Simulation summary

rhombohedral FeF3 in R-3c, element: Fe by r2SCAN+U (U by linear response) => r2SCAN+U band gap (on-site term only, from r2SCAN linear response) 5.18 eV
monoclinic KCrCl$_3$ in C2/c, No. 15, element: Cr by r2SCAN+U (U by linear response) => r2SCAN+U band gap (on-site term only, from r2SCAN linear response) 3.79 eV